Simulation summary

clean amorphous InGaZnO₄, surface O atom (bonded to 2 Zn, and to Si of the adsorbate; 0.1 Å above the adsorbate-free surface's top heavy atom) beside reacted SiH2I2 (split into H2ISi (on O) and I (on Zn)), coverage 0.86 per nm²; HSE06 ΔSCF on r²SCAN+rVV10 geometries (remark: its lab check passed, but had no case like this; one small patch, and a learned potential made the glass; other products may be lower); O 1s core-electron binding energy (CEBE) from the adsorbate-free substrate's vacuum level on a scale anchored to one measured line: 537.15 eV; ΔE_B(O 1s) relative to the substrate line: 1.10 eV
Ir(111), with a quarter layer of O in fcc hollows (2×2), surface O atom (bonded to 3 Ir; level with the surface's top heavy atom; one of 4 alike); PBEsol ΔSCF on r²SCAN+rVV10 geometries; O 1s core-level binding energy relative to E_F (calibrated against one experimental peak): 530.59 eV
α-cristobalite SiO₂ (101) with silanol number α_OH = 4.9 nm⁻² (single silanols), surface O atom (bonded to H and Si, and to Ge of the adsorbate; donating an H bond to O; level with the adsorbate-free surface's top heavy atom) beside intact adsorbed GeCl2, coverage 0.61 per nm²; HSE06 ΔSCF on r²SCAN+rVV10 geometries (remark: its lab check passed, but had no case like this); O 1s core-electron binding energy (CEBE) from the adsorbate-free substrate's vacuum level on a scale anchored to one measured line: 539.27 eV; ΔE_B(O 1s) relative to the substrate line: 1.32 eV
Mo(110)-(2×1)-O (θ = 1/2, 3-fold hollow sites), O atom (in C8H8O2Ru; bonded to C, and to 2 Mo of the surface) of reacted tricarbonyl(1,3-cyclohexadiene)ruthenium (split into C8H8O2Ru (on Mo and O) and CO (on Mo)), coverage 0.89 per nm²; PBEsol ΔSCF on r²SCAN+rVV10 geometries (remark: its lab check passed, but had no case like this; other products may be lower); O 1s core-level binding energy relative to E_F (calibrated against one experimental peak): 531.86 eV
bare Ru(0001), O atom (in MoO2; bonded to Mo, and to Ru of the surface) of the adsorbed product of the step MoO2Cl* → MoO2* + Cl* (earlier: MoO2Cl2 dissociates at its bond to Cl), coverage 0.99 per nm²; RPBE ΔSCF on r²SCAN+rVV10 geometries (remark: its lab check passed, but had no case like this; the product may have lower forms); O 1s core-level binding energy relative to E_F (calibrated against one experimental peak): 529.51 eV
hydroxylated (-111) surface of monoclinic HfO₂ with 2.3 terminal and 2.3 bridging OH groups per nm², O atom (in HHfI2O; bonded to H and Hf, and to Hf of the surface) of the adsorbed product of the step O-HfI3* + H2O → O-HfI2(OH)* + HI (earlier: HfI4 binds at O-H and loses I as HI), coverage 0.76 per nm²; r²SCAN ΔSCF on r²SCAN+rVV10 geometries (remark: its lab check passed, but had no case like this; the product may have lower forms); O 1s core-electron binding energy (CEBE) from the adsorbate-free substrate's vacuum level on a scale anchored to one measured line: 536.92 eV; ΔE_B(O 1s) relative to the substrate line: 1.71 eV; initial-state contribution to the O 1s core-level shift relative to the substrate peak: 0.79 eV; ΔBE_final(O 1s) vs. substrate peak: 0.92 eV
pristine (-111) facet of m-ZrO₂, surface O atom (bonded to 3 Zr; 0.9 Å below the surface's top heavy atom; one of 6 alike); r²SCAN ΔSCF on r²SCAN+rVV10 geometries (remark: its lab check passed, but had no case like this); O 1s photoelectron peak position on a vacuum-referenced binding-energy scale calibrated with one experimental line: 534.73 eV; ΔE_B(O 1s) relative to the substrate line: -0.42 eV; initial-state contribution to the O 1s core-level shift relative to the substrate peak: -0.57 eV; ΔBE_final(O 1s) vs. substrate peak: 0.15 eV
orthorhombic Hf₀.₅Zr₀.₅O₂ film between (001)-oriented tungsten electrodes, with 6.0 extra oxygen atoms per square nanometer, mean line of the regular O atoms 3 to 5.5 Å from the metal in the orthorhombic Hf0.5Zr0.5O2 in a stack; r²SCAN ΔSCF (remark: one small model of the interface; the stack has a lower, rebuilt form; the oxide's binding energies are probably too high); O 1s core-level binding energy referenced to E_F and calibrated against one experimental peak: 530.70 eV
bare NiAl (110) substrate, O atom (bonded to H and C) of intact adsorbed EtCOOH, coverage 1.08 per nm²; RPBE ΔSCF on r²SCAN+rVV10 geometries (remark: its lab check passed, but had no case like this); O 1s core-level binding energy relative to E_F (calibrated against one experimental peak): 533.57 eV
1.5% biaxially compressed SiO₂/Si(001), mean line of the regular O atoms inside the amorphous SiO2 in a stack; HSE06 ΔSCF (remark: one small model of the interface); B.E. of the O 1s photoelectron line w.r.t. E_v of Si, after calibration to one measured line: 532.43 eV
bare TiN (100) substrate, O atom (bonded to C, and to Ti of the surface) of intact adsorbed tBuCOOH, coverage 0.86 per nm²; RPBE ΔSCF on r²SCAN+rVV10 geometries (remark: its lab check passed, but had no case like this; at best metastable, as a reacted form is lower; the hole is probably overscreened in this small cell); O 1s core-level binding energy relative to E_F (calibrated against one experimental peak): 531.22 eV
bare NiSi(010), in the setting Pnma, whose b is the shortest axis, O atom (bonded to O, and to Si of the surface; one of 2 alike) of intact adsorbed O3, coverage 0.89 per nm²; PBEsol ΔSCF on r²SCAN+rVV10 geometries (remark: its lab check passed, but had no case like this; the thin slab distorts; the surface is metastable, as it has a lower form; at best metastable, as a reacted form is lower); O 1s core-level binding energy relative to E_F (calibrated against one experimental peak): 531.40 eV